* CaCl6Cs2Cu (space group #139): r2SCAN+rVV10 spacing between the uppermost valence band and the next one of like spin 0.38 eV
* Cl6NaNpRb2 (space group #14): r2SCAN+rVV10 spacing between the uppermost valence band and the next one of like spin 0.00 eV
* KO4Rb2Ru (space group #5): DFT (r2SCAN) spacing between the uppermost valence band and the next one of like spin 0.23 eV
* GdHCl2 (space group P63/mmc): r2SCAN+rVV10 spacing between the uppermost valence band and the next one of like spin 0.17 eV
* C8H8Br2CoN2S2 (space group C2/c): r2SCAN+rVV10 spacing between the uppermost valence band and the next one of like spin 0.30 eV
* Cr3Li3O8Si (space group #166): r2SCAN+U spacing between the uppermost valence band and the next one of like spin 0.02 eV
* CdF6Ni2 (space group #136): r2SCAN+U spacing between the uppermost valence band and the next one of like spin 0.02 eV
* Cl2MnO3W (space group #63): r2SCAN+U spacing between the uppermost valence band and the next one of like spin 0.15 eV
* F3Fe2O (space group #31): r2SCAN+U spacing between the uppermost valence band and the next one of like spin 0.00 eV
* Br4CeH2U (space group #187): r2SCAN+rVV10 spacing between the uppermost valence band and the next one of like spin 0.00 eV
* F6HgKRb (space group #156): DFT (r2SCAN) spacing between the uppermost valence band and the next one of like spin 0.03 eV
* Co6O11Sr (space group #194): r2SCAN+U spacing between the uppermost valence band and the next one of like spin 0.00 eV
* Cl2Co2O5Sr3 (space group #44): r2SCAN+U spacing between the uppermost valence band and the next one of like spin 0.00 eV
* UHIBr (space group R3m): r2SCAN+rVV10 spacing between the uppermost valence band and the next one of like spin 0.00 eV
* As2BrGd5O10 (space group #12): DFT (r2SCAN) spacing between the uppermost valence band and the next one of like spin 0.00 eV
* La5PdSe8 (space group #82): r2SCAN+rVV10 spacing between the uppermost valence band and the next one of like spin 0.10 eV
* Gd3O3Sb (space group #12): DFT (r2SCAN) spacing between the uppermost valence band and the next one of like spin 0.02 eV
* Na2CoPd2O6 (space group C2/m): r2SCAN+U spacing between the uppermost valence band and the next one of like spin 0.14 eV
* Cr3TeBr7 (space group P3m1): r2SCAN+U+rVV10 spacing between the uppermost valence band and the next one of like spin 0.00 eV
* CoFeBr6 (space group C2/m): r2SCAN+U+rVV10 spacing between the uppermost valence band and the next one of like spin 0.09 eV
* CoCrRb2Se4 (space group #70): r2SCAN+rVV10 spacing between the uppermost valence band and the next one of like spin 0.26 eV
* Cl3Ti (space group #144): r2SCAN+U+rVV10 spacing between the uppermost valence band and the next one of like spin 0.00 eV, absolute energy difference between the majority- and minority-spin VBMs 0.00 eV
* CmWN3 (space group #40): DFT (r2SCAN) spacing between the uppermost valence band and the next one of like spin 0.01 eV
* F6Fr2Hg (space group #225): DFT (r2SCAN) spacing between the uppermost valence band and the next one of like spin 0.00 eV